DFT results

PBEsol on r2SCAN+rVV10 geometries run on freestanding (101)-oriented tetragonal Hf₀.₅Zr₀.₅O₂ (P42/nmc) thin film with a thickness of 6 cation layers, indexed on a 3.6 × 3.6 × 5.2 Å cell, Hf and Zr in alternate planes, bare, doped with 1 Ge for Hf per 45 Å² cell, dopants in the outermost cation layer (remark: not checked against measurements) finished: ΔE_sol(Ge) (rutile GeO₂ in, monoclinic HfO₂ out) = 0.097 eV per Ge, doping-induced shift of the dopant-side vacuum level relative to the far-side vacuum level = -0.01 eV
one-shot HSE06 on r2SCAN+rVV10 orbitals and geometries run on a free-standing (101) film of 6 cation layers cut from tetragonal (P42/nmc) ZrO2, indexed on a 3.6 × 3.6 × 5.2 Å cell, bare, doped with 1 Ge for Zr per 45 Å² cell, dopants in the middle layers (remark: not checked against measurements) finished: ΔE_sol(Ge) (rutile GeO₂ in, monoclinic ZrO₂ out) = 0.226 eV per Ge